{"formula": "Ga2STe2", "sg": "Imm2", "case": "(100) surface, 12.3 Å film", "xc": "HSEsol+SOC", "ionization energy [eV]": 6.0}
{"formula": "trigonal Sc3RuGa3Ge2", "sg": "P31m, #157", "xc": "GGA-PBEsol", "N(E) within ~0.4 eV of EF [states/eV per atom]": 0.334}
{"formula": "tetragonal Cs2SrMgBi2", "sg": "P-4m2, #115", "case": "Cs_Sr^×, cell size N_atoms = 24", "xc": "DD-r²SCANH", "theoretical widest DOS gap near the Fermi level EF [eV]": 0.518, "theoretical electronic gap between occupied and empty levels [eV]": 0.000, "net μ_spin per cell [μB]": 1, "largest atomic spin magnetic moment [μB]": 0.158}
{"formula": "monoclinic Ga3AlSeTe5", "sg": "Cm, #8", "xc": "PET-OMAD-S (machine-learned potential)", "bulk modulus B0 [GPa]": 25}
{"formula": "CaYS2", "sg": "P63/mmc", "case": "(11-20) surface, 9.7 Å film", "xc": "SG4", "N(E) within ~0.2 eV of EF [states/eV per atom]": 0.576}
{"formula": "tetragonal Hf6Ga2N", "sg": "P4/mmm, #123", "xc": "PET-OMAD-S (machine-learned potential)", "volume per atom [Å3/atom]": 18}
{"formula": "monoclinic Cd8Se5Te3", "sg": "Pm, #6", "xc": "r²SCAN", "unit-cell parameter a [Å]": 7.266, "unit-cell parameter b [Å]": 4.453, "unit cell dimension c [Å]": 15.40}
{"formula": "Ba4Cd4P4Br3Cl", "sg": "R3m", "xc": "PET-MAD-S 1.6+D3(BJ) (machine-learned potential)", "heat of formation [eV/atom]": -1.3}